Simulation summary

- Al2ZnGeO6 (R3): HSE energy of formation -2.4 eV per atom
- YLiS2 (P2/m): r²SCAN energy of formation -2.1 eV per atom
- Ta6WPt (I4/mmm): r2SCAN+D3(BJ)+SOC energy of formation -0.2 eV per atom
- TiMoAgAl (Pmmm): rSCAN (remark: doubtful: it includes the strain energy of another functional's geometry) energy of formation -0.1 eV per atom
- Ta2W3Ni (R-3m): DFT-LDA (remark: doubtful: it includes the strain energy of another functional's geometry) energy of formation 0.1 eV per atom
- NaIn2GaI4 (P2/m): DFT-LDA energy of formation -0.8 eV per atom
- LaPt2Ag3 (P6/mmm): r2SCAN+rVV10 energy of formation -0.5 eV per atom
- SrCu3SO3 (Pm): r²SCAN (remark: doubtful) energy of formation -1.0 eV per atom
- SrCaCl2Br2 (P-1): GGA-PBEsol energy of formation -2.4 eV per atom
- In4PAs3 (C2/m): r²SCAN energy of formation -0.1 eV per atom
- ZrRhSi (Pnma): PET-OMAD-S (machine-learned potential) energy of formation -1.2 eV per atom
- In3Al4As7 (R3m): r2SCAN+rVV10+SOC energy of formation -0.5 eV per atom